DFT results

crystal, symmetry, system, functional, remark, a_iso(⁷³Ge) [MHz], anisotropic ⁷³Ge hyperfine coupling constant b (A∥ = a + 2b) [MHz]
diamond-cubic Ge, "Fd3̄m, No. 227", "C-N pair (C_Ge–N_Ge), at the measured lattice, charge -2, spin 1/2, about C1 symmetry, nucleus: Ge with 3 Ge at 2.49 to 2.54 Å, 3.22 Å from the atom with the most spin", DFT-HSE06, "probably depends on the cell's size; rough, as it's sensitive to the k-mesh; the isotropic part lacks core polarization", -145, -5.32